Computed values

Task: estimate the r²SCAN result for a neutral missing O atom (site 1 of 2) in rhombohedral Al2O6SnZn in R3, #146 (40-atom cell, from the pure elements).
Answer: E_form 5.80 eV

Q: What does GGA-PBEsol give for a neutral Ga-on-Al antisite (site 1 of 3) in In2Ga2Al3N7 in Cm (28-atom cell, from the pure elements) (remark: doubtful: the cell isn't fully relaxed)?
A: The E_form is 1.82 eV.

Task: estimate the mBEEF result for a neutral Cu-on-Ni antisite in tetragonal CuNiSi2Y in I-4m2, #119 (25-atom cell, from the pure elements) (remark: doubtful: it includes the strain energy of another functional's geometry).
Answer: E_form 0.52 eV

Q: What does LAK give for a neutral missing H atom (site 2 of 2) in tetragonal Cs2H4Pd in P4_2/mnm, #136 (28-atom cell, from the pure elements) (remark: doubtful: it includes the strain energy of another functional's geometry)?
A: The E_form is 0.99 eV.

Task: estimate the r²SCAN+D3(BJ)-ATM result for a neutral H interstitial in Sc4CdZnO8 in F-43m (28-atom cell, from the pure elements).
Answer: E_form 2.29 eV

Task: estimate the BEEF-vdW result for the neutral H interstitial in orthorhombic SiSn in Fmmm, #69 (32-atom cell, Sn-rich) (remark: doubtful: it includes the strain energy of another functional's geometry).
Answer: E_form 0.40 eV

Q: What does r²SCAN give for a neutral V vacancy (site 5 of 5) in V12CuGe3 in Pmmm (32-atom cell, from the pure elements)?
A: The E_form is 2.12 eV.

Task: estimate the GGA-PBEsol result for a neutral missing As atom (site 2 of 6) in monoclinic As6In8PSb in Cm, #8 (32-atom cell, from the pure elements) (remark: doubtful: it relaxed to a cell whose proportions differ from the given one's by over 8%).
Answer: E_form 2.19 eV

Q: What does SevenNet-l3i5 (machine-learned potential) give for a neutral missing Th atom in tetragonal IrSi3Th in I4mm, #107 (25-atom cell, from the pure elements)?
A: The E_form is 3.33 eV.

Q: What does r²SCAN give for a neutral Cr vacancy in Nb2WCrC2 in P4mm (24-atom cell, from the pure elements)?
A: The E_form is 2.38 eV.

Task: estimate the r²SCAN result for a neutral missing Ti atom in trigonal Ba3O9ScTi2 in P-3m1, #164 (30-atom cell, from the pure elements).
Answer: E_form 15.26 eV

Q: What does GGA-PBEsol give for a neutral Al-on-Cu antisite in orthorhombic Al8CuPtRh2 in C222, #21 (48-atom cell, from the pure elements) (remark: doubtful)?
A: The E_form is 0.59 eV.

Task: estimate the MACE-MPA-0 (machine-learned potential) result for a neutral Sn-on-Pb antisite (next to 6 S) in monoclinic Pb4S4SeSn in C2/m, #12 (30-atom cell, from the pure elements).
Answer: E_form 0.29 eV

Task: estimate the r²SCAN result for a neutral Pd-on-Ga antisite (site 3 of 3) in Ca2Pd3AuGa4 in P-4m2 (30-atom cell, from the pure elements).
Answer: E_form 0.56 eV

Task: estimate the SCAN+rVV10 result for a neutral missing Rh atom in cubic BHfRh3 in Pm-3m, #221 (35-atom cell, from the pure elements) (remark: doubtful: it includes the strain energy of another functional's geometry).
Answer: E_form 0.81 eV

Task: estimate the HSE result for a neutral Pd-on-Cu antisite (site 2 of 2) in Cu2PdSn in Pmn21 (32-atom cell, from the pure elements) (remark: doubtful: it includes the strain energy of another functional's geometry).
Answer: E_form -0.77 eV